First-principles data

1. Ba3SrN2F2 [Cm]: r2SCAN static dielectric constant 45.5
2. Sr2PtSbO6 [C2/m], at 300 K: r2SCAN frequency below which heat is carried (50%) 55 cm-1, frequency below which heat is carried (90%) 177 cm-1
3. AlC4N2H4Br3 [C2/c]: r2SCAN+rVV10 (remark: without LO-TO splitting) highest zone-center phonon frequency 3210 cm-1
4. Sr3Sc2O6 [I4/mmm], electrons: HSE06 + SOC Seebeck coefficient at 300 K (doping 1e+18 per cm³) -560 μV/K, Seebeck coefficient at 300 K (doping 1e+19 per cm³) -362 μV/K, Seebeck coefficient at 300 K (doping 1e+20 per cm³) -165 μV/K, Seebeck coefficient at 300 K (doping 1e+21 per cm³) -25 μV/K